Stillinger-Weber (force field) gives Cd2SSe [Cm] (Cm order with 50% unlike pairs) an energy relative to the Cm order with 44% unlike pairs of -0.738 meV/atom.